First-principles data

We ran r²SCAN on NiTi₂NbN₅ (Cm) and found that its computed direct band gap is 0.55 eV.

When Al₂GeSiTe₆ (Cm) is calculated with r2SCAN+rVV10, the computed direct band gap is 1.54 eV.

We ran r2SCAN+rVV10 on InAlSnO₄ (P4/nmm) and found that its computed direct band gap is 2.45 eV.

When CuIn₂Ge₂N₅ (Pbcn) is calculated with r²SCAN, the computed direct band gap is 0.59 eV.

We ran r2SCAN+rVV10 on Ag₃AlP₂ (Cmce) and found that its computed direct band gap is 0.39 eV.

We ran HSE06+D3 on CdTe (Pa3̄) and found that its computed direct band gap is 0.92 eV, its computed band gap with SOC is 0.65 eV, its density ρ is 6.62 g/cm3 and its energy above the convex hull of competing phases is 41 meV/atom. Experimentally, CdTe (F-43m) has a band gap of 1.5 eV (bulk). Experimentally, CdTe (cubic, F-43m) has a band gap of 1.44 eV (direct) and a density of 5.86 g/cm³.

When ZnWSiN4 (P21) is calculated with r²SCAN, the computed direct band gap is 2.76 eV.

When 2H-NbS₂ is calculated with HSE, the computed direct band gap is 0.63 eV.